Calculated properties

[rev-vdW-DF2] C6H3I3 in P212121, at 1.5 GPa: hole mass (harmonic mean over directions) = 1.294 m_e